Calculated properties

| Crystal | Space group | Case | Theory | Result |
|---|---|---|---|---|
| α-calcium zinc phosphate | - | 300 K | DFT-r2SCAN | 50% quantile of the κ_L-weighted phonon frequency distribution 45 cm^-1; 90% quantile of the κ_L-weighted phonon frequency distribution 122 cm^-1 |
| trigonal potassium lithium sulfate (KLiSO4) | #159 | - | DFT-r2SCAN | largest electro-optic tensor element r_ij 1.35 pm/V; largest EO figure of merit n³r 4.39 pm/V; largest n³r divided by the dielectric constant along the field 0.84 pm/V |